DFT results

Within r2SCAN meta-GGA, an O atom (bonded to 2 In and 1 Ga; 2.64 Å from the defect) at interstitial H (charge -1; as a hydroxyl; nearest metals Ga at 2.4 Å, In at 2.6 Å, In at 2.7 Å, Ga at 2.7 Å and Ga at 2.9 Å) in low-density a-InGaZnO4 (ρ = 5.53 g/cm³) (remark: not checked against measurements; a learned potential made the glass; metals trap two of the electrons, and in HSE06 such forms are almost never as stable as charge +1; without the cell's charged background, about 0.2 eV higher per unit of positive charge; with the core hole its sign may differ) is found to have an initial-state contribution to the O 1s binding energy shift from the average over O atoms in the defect-free film of -0.42 eV and an initial-state O 1s core-level binding energy shift relative to the same atom in the defect-free structure of -0.10 eV.
The reaction CH3* + H* → CH4(g) (recombinative desorption) at two neighbouring top atoms (Al-CH3 and Ga-H) on otherwise H-covered GaN(0001) (H on three top atoms in four, 1.05 nm² cell) was studied in transition-state theory on r²SCAN+rVV10 (remark: this method missed its lab check on barriers), where its log10 of the rate coefficient for crossing the barrier, in s⁻¹, at 700 °C equals 1.7, its log10 of the rate coefficient for crossing the barrier, in s⁻¹, at 900 °C equals 3.6 and its log10 of the rate coefficient for crossing the barrier, in s⁻¹, at 1100 °C equals 5.0.
Within r²SCAN+rVV10, tBuNH2 adsorbed on bare cubic TaN(100), distorted (associative (non-dissociative) adsorption at 0.65 nm⁻²) (remark: this method missed its lab check; the thin slab distorts; the surface is metastable, as it has a lower form) is found to have an adsorption energy, defined as E(adsorbate/surface) − E(surface) − E(free adsorbate) of -1.66 eV.
a periodic stack of TiO2 and SnO2 (100) layers sharing one rutile lattice (P2/m phase, 5/1 cation-layer periodicity, no external stress) was studied in r²SCAN+rVV10 (remark: not checked against measurements; the rutile cell can't hold a distortion that may lower it), where its average Ti bond length equals 1.960 angstrom, its shortest Ti bond length equals 1.950 angstrom, its effective coordination number (ECoN) of Ti equals 6, its maximum displacement of titanium atoms from their ideal sites equals 0.09 angstrom, its average Sn bond length equals 2.037 angstrom and its shortest Sn bond length equals 2.021 angstrom.
The etch step (*Si)2(*SiF)SiF + HCl(g) → (*Si)2SiClF + *SiHF (HCl breaking the Si-Si dimer bond) on F-terminated Si(100)-(2×1) (one F per dimer atom) (1.18 nm² surface cell) was studied in r²SCAN+rVV10, where its zero-point contribution to the activation barrier measured from the adsorbed reactant equals -0.05 eV, its zero-point energy difference, transition state minus isolated reactants equals -0.02 eV, its ZPE correction to the reactant adsorption energy equals 0.04 eV and its ZPE(product) − ZPE(separated reactants) equals 0.07 eV.
gaseous BF2Cl (name: chlorodifluoroborane) was studied in ωB97M-V without VV10//ωB97X-D3(BJ), where its dipole moment equals 0.29 D and its orientationally averaged static electronic polarizability equals 4.30 Å3.
Within ωB97X-D3(BJ), gaseous SnF2Br2⁻ (doublet, anion of: dibromodifluorotin) is found to have a Sn–F distance (center to ligand) of 1.952 angstrom, a Sn–Br distance (center to ligand) of 2.644 angstrom, a Br-Sn-Br bond angle of 154 degrees, a smallest angle between Sn–Br and Sn–F bonds at the same Sn atom of 98 degrees, a largest ∠Br–Sn–F of 99 degrees and a F-Sn-F bond angle of 98 degrees.
Within ωB97M-V/SMD//B3LYP-D4, the third intermediate in the aqueous cleavage of the Si-N bond of Si(NH2)2(OH)-NHSiH3 (a cluster model of silicon nitride) by water (helped by H2SO4) (3 further explicit waters, etchant at 1 mol/L, its parts already together, associative path; at this point: adduct) is found to have a bond order (Wiberg) of the Si–N linkage to the departing fragment of 0.56, a net atomic charge of the silicon centre from intrinsic atomic orbitals of 1.81 e and a q_IAO(leaving N) of -0.98 e.
the gas-phase reaction Rh(hfac)3 + NH3 → Rh(NH2)(hfac)2 + Hhfac (hfac: hexafluoroacetylacetonato) was studied in ωB97M(2)//PBE0-D3(BJ) (remark: not checked against measurements), where its 298 K reaction enthalpy equals 161.2 kJ/mol.
the reaction Rh(cod)(Cp)* → Rh(cyclo[CH2CH2CHCHCH2CHCHCH])(Cp)* + H* on Rh(111) precovered with 5.1 H per nm² (1.57 nm² cell, cod: 1,5-cyclooctadiene) was studied in harmonic transition-state theory on RPBE//rev-vdW-DF2 (remark: any barrier to entering the layer is left out; may be too fast, as any rise to the separated fragments isn't counted), where its base-10 logarithm of the reaction probability per incident gas molecule at 300 °C, if not blocked by the layer equals -14.1.
W-doped Cu(110) (one substitutional dopant, site 2.5 Å below the surface) was studied in BEEF-vdW on rescaled rev-vdW-DF2 geometries (remark: the same calculation in rev-vdW-DF2 missed its lab check on pure metals), where its W_Cu defect formation energy with chemical potentials from solid W and solid Cu equals 2.14 eV and its energy of segregation from the corresponding site 3.7 Å deep to this site (negative if favorable) equals -0.02 eV.
the Langmuir-Hinshelwood step hfac* + N2H4* → Hhfac* + NH2NH* on Ru(0001) (Hhfac: hexafluoroacetylacetone (enol), hfac: hexafluoroacetylacetonate) was studied in harmonic transition-state theory on RPBE//rev-vdW-DF2, where its log10 of the site-normalized backward rate constant in s⁻¹ at unit coverages, 300 °C equals 8.5.
a vacuum-separated ZrO2 (110) slab containing 8 cation planes and constructed from the non-centrosymmetric orthorhombic structure (space group Pca2_1) (bulk P ∥ c, 1×2 cell, adsorbate-free) was studied in r²SCAN+rVV10 (remark: not checked against measurements), where its surface formation energy (mean of both faces) equals 1.89 J m-2, its ΔE vs. bulk monoclinic (P21/c) equals 581.2 meV per cation, its energy of the parent bulk crystal relative to the bulk monoclinic (P21/c) phase equals 34.8 meV per cation and its absolute vacuum-level difference between the two surfaces equals 0.00 eV.
Within ωB97M-V//ωB97X-D3(BJ), gaseous SeF (name: selenium monofluoride) is found to have a Se 4p component of the MO emptied upon vertical ionization of 91 %, a F 2p component of the MO emptied upon vertical ionization of 9 % and a hole-orbital RMS radius (vertical ionisation) of 1.4 angstrom.
An O atom (bonded to 4 Zn at 1.91 to 2.05 Å) in In-Zn-O in the amorphous phase (In:Zn at. ratio 1:5) (quenched, defect-free, sample ID 2) was studied in r2SCAN meta-GGA (remark: such values missed their lab check; a learned potential made the glass; the sign means little, as η is near 1), where its electric quadrupole coupling constant C_Q of the O-17 nucleus equals 2.02 MHz and its quadrupole asymmetry parameter η equals 0.92.
gaseous Zn(iPr) (name: isopropylzinc) was studied in ωB97M-V//ωB97X-D3(BJ), where its change in cation energy upon geometry optimization from the neutral structure equals -0.13 eV and its energy of the optimised anion relative to the vertically formed anion equals -0.03 eV.
Ru migration by the vacancy mechanism in ZrC (Fm-3m) (on Zr's site, paired with a vacancy of Zr) was studied in r2SCAN meta-GGA (remark: not checked against measurements; a lower resting form isn't counted), where its solute–vacancy binding enthalpy at 0 K (positive when the pair is bound) equals 1.16 eV.
the Ruddlesden-Popper form of Ba2TiO4 ((001) film at 0% biaxial strain, space group Fmm2, the ideal Ruddlesden-Popper cell's axes a ≤ b) was studied in GGA-PBEsol (remark: the same calculation in r2SCAN+rVV10 missed its lab check; functionals disagree on whether it's polar; the cell is polar, so this may be a frozen ferroelectric's response; r2SCAN+rVV10 missed a lab check of how strain shifts anatase's soft mode), where its soft-mode frequency along the a axis equals 92 cm^-1, its soft TO mode frequency for E ∥ b equals 92 cm^-1, its polar soft-mode frequency ω_SM along c equals 183 cm^-1, its relative contribution of the soft mode to the lattice dielectric constant along a equals 0.62, its relative contribution of the soft mode to the lattice dielectric constant along b equals 0.62 and its fractional soft-mode contribution to ε_ion along c equals 0.51.
the vapor-phase conversion of TaF5 and BCl3 into TaClF4 and BCl2F by exchange of ligands was studied in ωB97M-V//ωB97X-D3(BJ) (remark: not checked against measurements), where its ΔH_r(T = 298 K) equals -29.3 kJ/mol, its ΔG_r at 1 bar and 100 °C equals -35.5 kJ/mol, its ΔG_r at 1 bar and 200 °C equals -37.0 kJ/mol, its ΔG_r at 1 bar and 300 °C equals -38.5 kJ/mol and its ΔG_r at 1 bar and 400 °C equals -39.9 kJ/mol.
AlMe2(OiPr) adsorbed on hydroxylated rutile SnO2(110), with 4.7 terminal OH and 4.7 bridging OH per nm² (coverage 0.78 per nm², reacted: AlC5H14O (with H from the surface, on O)) was studied in rev-vdW-DF2//r²SCAN+rVV10 (remark: not checked against measurements; depends on the slab's thickness; counts from the monomer, though the vapour can be largely dimers), where its reactive adsorption energy relative to the gas-phase molecule (negative = exothermic) equals -1.98 eV.
Tricarbonyl(trimethylenemethane)ruthenium adsorbed on a full inhibitor layer of (3-aminopropyl)triethoxysilane (bound by APTES + H* → SiC7H18NO2* + C2H6O; 1.4 per nm²) on OH-terminated amorphous SiO2 (4.1 OH nm⁻²) (1.45 nm² supercell) was studied in transition-state theory on HSE06-D3(BJ)//r²SCAN+rVV10 (remark: not checked against measurements; one patch of a glass that a learned potential made; the slab has a lower form; with estimated vibrations), where its Arrhenius activation energy E_a,des for desorption of the intact molecule, T = 250 °C equals 0.52 eV, its log10 of the rate constant for non-dissociative desorption in s⁻¹ at 150 °C equals 11.3 and its log10 of the rate constant for non-dissociative desorption in s⁻¹ at 250 °C equals 12.5.
the gas-phase dissociation AlCl(OiPr)⁺ (rearranged) → AlCl + OiPr⁺ (rearranged) was studied in ωB97M-V//ωB97X-D3(BJ) (remark: not checked against measurements; unsure, as CCSD(T) disagrees), where its E_diss at 0 K equals 1.29 eV.
Ru(CH3)Cl3/RuAl(100) (Al-terminated) was studied in rev-vdW-DF2, where its Bader charge on the adsorbate (net) equals -2.66 e, its ΔΦ (after minus before adsorption) at one adsorbate per 1.07 nm² equals 0.95 eV and its highest harmonic wavenumber of the adsorbate equals 2934 cm^-1.
Nb single atom + 21.8° 5/7 tilt GB (B-B bonds) in free-standing h-BN monolayer (at its adsorption site for approach from above, sheet supercell of 96 atoms) was studied in HSE06+rVV10 on r²SCAN+rVV10 geometries (remark: the cell has a second, opposite boundary), where its HOMO level, with the atom-side vacuum level as zero equals -3.92 eV and its LUMO energy relative to the vacuum level on the atom's side equals -2.30 eV.